DFT results

HSE06 predicts that the H_i–N_i complex in GaN (charge +1, spin 1/2, about C1 symmetry, nucleus: Ga with 4 N at 1.89 to 1.99 Å, 2.73 Å from the atom with the most spin) (remark: the isotropic part lacks core polarization) has an isotropic ⁶⁹Ga hyperfine coupling a of 69.3 MHz and an axial ⁶⁹Ga hyperfine coupling b (A∥ = a + 2b) of 14.8 MHz.
PBEsol on HSE06 geometries gives the N_O–N_O complex in monoclinic Ga2O3 (charge +1, spin 1/2, on the O site with 3 Ga at a mean 1.87 Å and the O site with 3 Ga at a mean 1.87 Å, about C2h symmetry, nucleus: Ga with 3 O at 1.82 to 1.87 Å and 1 N at 1.97 Å, 1.97 Å from the atom with the most spin, mean of 4 alike) (remark: this charge is never the stable one; the isotropic part lacks core polarization) an isotropic ⁶⁹Ga hyperfine coupling a of -2.08 MHz and an axial ⁶⁹Ga hyperfine coupling b (A∥ = a + 2b) of 5.85 MHz.
r²SCAN on HSE06 geometries gives W on In's site next to a vacancy of Ga in InGaZnO4 (P2/m) (Ga and Zn ordered in rows, charge +1, spin 1/2, on the In site with 6 O at a mean 2.19 Å, about C1 symmetry, nucleus: Ga with 5 O at 1.81 to 2.15 Å, 2.15 Å from the atom with the most spin) (remark: not fully relaxed; the isotropic part lacks core polarization; in a test radical the isotropic part was over 25% off the all-electron value) an isotropic ⁶⁹Ga hyperfine coupling a of -44.8 MHz and an axial ⁶⁹Ga hyperfine coupling b (A∥ = a + 2b) of -0.99 MHz.